Calculated properties

S2Si (P2_1/c), Si vacancy (VSi) by r2SCAN+rVV10 with HSE06 band edges (remark: further charges may be stable) => transition level (0/2+) above Ev 0.80 eV, transition level (0/2+) below Ec 3.28 eV, transition level (2-/0) above Ev 2.56 eV, transition level (2-/0) below Ec 1.52 eV
columbite MgNb2O6, O interstitial (O_i) by r2SCAN with HSE06 band edges => donor level (0/+) above Ev 1.52 eV, donor level (0/+) below Ec 3.68 eV, transition level (2-/0) above Ev 2.92 eV, transition level (2-/0) below Ec 2.28 eV
monoclinic HfO2 (P21/c), Si on Hf's site next to Y on Hf's site by HSE06 hybrid DFT => acceptor level (-/0) above Ev 0.98 eV, acceptor level (-/0) below Ec 4.71 eV
Ba3S5Ti (I4/mcm), P at the S position (PS), site 16l at 0.15 0.65 0.35 by HSE06 hybrid DFT => double donor level (+/2+) above Ev 0.26 eV, double donor level (+/2+) below Ec 1.95 eV, transition level (-/+) above Ev 1.06 eV, transition level (-/+) below Ec 1.15 eV
Sr2GeSe4 (Ama2), Ge vacancy by r2SCAN+rVV10 with HSE06 band edges => double donor level (+/2+) above Ev 1.02 eV, double donor level (+/2+) below Ec 1.68 eV, donor level (0/+) above Ev 1.23 eV, donor level (0/+) below Ec 1.47 eV, transition level (4-/3-) above Ev 2.41 eV, transition level (4-/3-) below Ec 0.29 eV
half-Heusler PdSbY, Se at the Sb position (SeSb) by HSE06 hybrid DFT => donor level (0/+) above Ev 0.41 eV, donor level (0/+) below Ec 0.03 eV
Nb2O8ZnZr (P2), Nb vacancy (VNb), site 1d at 0.5 0.89 0.5 by r2SCAN with HSE06 band edges (remark: further charges may be stable) => acceptor level (-/0) above Ev 1.84 eV, acceptor level (-/0) below Ec 3.01 eV, transition level (5-/-) above Ev 2.25 eV, transition level (5-/-) below Ec 2.60 eV
BiO6SbSn (P-31c), Si at the Sb position (SiSb) by r2SCAN with HSE06 band edges (remark: further charges may be stable) => acceptor level (-/0) above Ev 0.60 eV, acceptor level (-/0) below Ec 2.85 eV
Ge2In6O9Pt (Fm-3m), Pt antisite on the In site (PtIn) by HSE06 hybrid DFT => triple acceptor level (3-/2-) above Ev 1.92 eV, triple acceptor level (3-/2-) below Ec 0.62 eV
InO (I4/mmm), F at the O position (FO) by HSE06 hybrid DFT => donor level (0/+) above Ev 1.61 eV, donor level (0/+) below Ec 0.02 eV
AlIn3N4 (Cm), Mg at the Al position (MgAl) by r2SCAN with HSE06 band edges => acceptor level (-/0) above Ev 0.05 eV, acceptor level (-/0) below Ec 1.36 eV
Ta3O6N (Cm), O vacancy, site 2a at 0.97 0 0.57 by DD-RSH-CAM (remark: further charges may be stable; By its imaginary polar vibration the perfect crystal would distort at 0 K, and these numbers are for the undistorted form) => double donor level (+/2+) above Ev 4.20 eV, double donor level (+/2+) below Ec 0.01 eV, donor level (0/+) above Ev 4.21 eV, donor level (0/+) below Ec 0.00 eV